Simulation summary

Task: estimate the PBEsol result for Cd2Al3GaS8 in C2.
Answer: formation enthalpy -0.90 eV atom⁻¹

Task: estimate the rev-vdW-DF2 result for trigonal CaGe₂ (calcium germanide) in P3̄m1 (remark: doubtful: it includes the strain energy of another functional's geometry).
Answer: formation enthalpy -0.50 eV atom⁻¹

Task: estimate the PBE result for monoclinic InGa₂Al₂SbAs₄ in Cm.
Answer: formation enthalpy -0.32 eV atom⁻¹

Q: What does SevenNet-l3i5 (machine-learned potential) give for rhombohedral MgZnSnGeO₆ in R3?
A: The formation enthalpy is -1.81 eV atom⁻¹.

Q: What does r²SCAN give for Zr2TiPdSi4 in Pm?
A: The formation enthalpy is -0.67 eV atom⁻¹.

Task: estimate the PBE result for monoclinic MoTaV₂O₈ (molybdenum tantalum vanadium oxide) in Cm.
Answer: formation enthalpy -2.30 eV atom⁻¹

Q: What does LDA give for a 2D slab of Td-WTe₂ (1 layer) (remark: doubtful: it includes the strain energy of another functional's geometry)?
A: The formation enthalpy is 0.03 eV atom⁻¹.

Task: estimate the PBE result for monoclinic MgSn₃PbSe₃Te₂ in Cm.
Answer: formation enthalpy -0.50 eV atom⁻¹

Q: What does PBE+D3 give for a sheet of In2Ga2SSe3 in Cm (1 layer)?
A: The formation enthalpy is -0.54 eV atom⁻¹.

Task: estimate the r²SCAN result for TaNb3C2N2 in Pmm2.
Answer: formation enthalpy -0.85 eV atom⁻¹

Q: What does r²SCAN+D3(BJ) give for a sheet of Sn3SSe5 in Cm (1 layer)?
A: The formation enthalpy is -0.39 eV atom⁻¹.

Q: What does LDA give for a sheet of SnMoSSe3 in Cm (1 layer) (remark: doubtful: it includes the strain energy of another functional's geometry)?
A: The formation enthalpy is -0.22 eV atom⁻¹.

Experimentally, MoS2 (molybdenite, P63/mmc) has a formation enthalpy of -271.8 kJ/mol (298.15 K).
Task: estimate the PBE result for 3R-MoS₂ (remark: doubtful: it includes the strain energy of another functional's geometry).
Answer: formation enthalpy -0.87 eV atom⁻¹

Task: estimate the PBEsol result for orthorhombic ZrTiSe₂S₂ in Cmmm.
Answer: formation enthalpy -1.20 eV atom⁻¹

Task: estimate the PET-MAD-S 1.6 (machine-learned potential) result for Cd2ZnTe3 in Cc.
Answer: formation enthalpy -0.58 eV atom⁻¹

Q: What does PBE give for cubic Li₈SeS₃ in Pm3̄m?
A: The formation enthalpy is -1.33 eV atom⁻¹.

Task: estimate the LAK result for trigonal Zr₃Ta₃Al₂C₄ (zirconium tantalum aluminum carbide) in P3̄m1 (remark: doubtful: it includes the strain energy of another functional's geometry).
Answer: formation enthalpy -0.75 eV atom⁻¹

Q: What does LDA give for orthorhombic NiIrSi₂ (nickel iridium silicide) in Pmn2₁ (remark: doubtful: it includes the strain energy of another functional's geometry)?
A: The formation enthalpy is -0.68 eV atom⁻¹.

Task: estimate the PET-OMat-S (machine-learned potential) result for orthorhombic PdNiGe₂ (palladium nickel germanide) in Pmc2₁.
Answer: formation enthalpy -0.36 eV atom⁻¹

Q: What does AM05 give for tetragonal Zr₂GeSiO₈ in I4̄?
A: The formation enthalpy is -2.83 eV atom⁻¹.

Q: What does PET-MAD-S 1.6 (machine-learned potential) give for trigonal Cs₂CdHgBr₆ (cesium cadmium mercury bromide) in P3̄m1?
A: The formation enthalpy is -1.46 eV atom⁻¹.

Q: What does AM05 give for rhombohedral Hf₆NbN₇ (hafnium niobium nitride) in R3̄m (remark: doubtful: it includes the strain energy of another functional's geometry)?
A: The formation enthalpy is -1.95 eV atom⁻¹.

Q: What does PET-MAD-S 1.6 (machine-learned potential) give for orthorhombic intermetallic TiW₂ in Fmmm?
A: The formation enthalpy is -0.07 eV atom⁻¹.

Q: What does PET-OMat-S (machine-learned potential) give for orthorhombic ZrTiSi₂ (zirconium titanium silicide) in Pmn2₁?
A: The formation enthalpy is -0.84 eV atom⁻¹.